{"formula": "amorphous SiO2 with 4.1 OH per nm²", "case": "reaction O-H* + Mo(cht)(CO)3 → O-Mo(CO)3(cht·H)* (Mo(cht)(CO)3 = tricarbonyl(cycloheptatriene)molybdenum) at a full inhibitor layer of (dimethylamino)trimethylsilane (bound by SiMe3(NMe2) + H* → SiC3H9* + C2H7N; 2.8 per nm²), 1.45 nm² cell, gas at 10 Pa", "xc": "transition-state theory on HSE06-D3(BJ)//r²SCAN+rVV10", "remark": "not checked against measurements; an upper limit; from a constrained structure, not a true saddle; one patch of a glass that a learned potential made; the slab has a lower form; the true top may be higher; with estimated vibrations", "Arrhenius activation energy of the reaction from the adsorbed state at 250 °C [eV]": 2.42, "log10(k/s⁻¹) from the adsorbed state at 250 °C": -10.7, "log10 of the reaction probability per impingement at T = 250 °C": -23.4}
{"formula": "pristine Ru(0001)", "case": "reaction HfCl4 → HfCl3* + Cl* at a full inhibitor layer of benzenethiol (bound by PhSH → C6H5* + S* + ½ H2; 1.9 per nm²), less one molecule per cell,, 1.57 nm² supercell, gas pressure 10 Pa", "xc": "transition-state theory on rev-vdW-DF2//r²SCAN+rVV10", "remark": "not checked against measurements; with estimated vibrations", "Arrhenius activation energy of the reaction from the adsorbed state at 250 °C [eV]": 0.24, "log10(k/s⁻¹) from the adsorbed state at 250 °C": 10.8, "log10 of the rate constant of the reverse reaction in s⁻¹ at 250 °C": 9.2, "lg(r_f / s⁻¹) per site, reverse reaction excluded, T = 250 °C": 4.1}
{"formula": "pristine Cu(111)", "case": "reaction Si(nPr)Cl3 → Si(nPr)Cl2* + Cl* (Si(nPr)Cl3 = trichloro(propyl)silane), 0.88 nm² supercell, gas pressure 10 Pa", "xc": "transition-state theory on optB88-vdW//r²SCAN+rVV10", "remark": "r2SCAN+rVV10 missed its lab check on sticking probabilities", "Arrhenius activation energy of the reaction from the adsorbed state at 250 °C [eV]": 0.96, "log10(k/s⁻¹) from the adsorbed state at 250 °C": 3.2, "log10 of the rate constant of the reverse reaction in s⁻¹ at 250 °C": -0.9, "lg(r_f / s⁻¹) per site, reverse reaction excluded, T = 250 °C": -3.3}
{"formula": "pristine Mo(110)", "case": "reaction Ru(tmm)(CO)3 → Ru(tmm)(CO)2* + CO* (Ru(tmm)(CO)3 = tricarbonyl(trimethylenemethane)ruthenium) at a full inhibitor layer of aniline (bound by aniline → C6H6N* + ½ H2; 2.6 per nm²), 1.54 nm² supercell, gas pressure 10 Pa", "xc": "transition-state theory on r²SCAN+rVV10", "remark": "not checked against measurements; from a constrained structure, not a true saddle; the inhibitors move aside, over an unknown barrier; the top may be a constrained point on the way into the layer; with estimated vibrations", "Arrhenius activation energy of the reaction from the adsorbed state at 250 °C [eV]": 0.90, "log10 of the first-order pre-exponential factor for reaction of the adsorbed species in s⁻¹ at 250 °C": 10.8, "log10(k/s⁻¹) from the adsorbed state at 250 °C": 2.2, "log10 of the rate constant of the reverse reaction in s⁻¹ at 250 °C": 4.8, "lg(r_f / s⁻¹) per site, reverse reaction excluded, T = 250 °C": -7.1}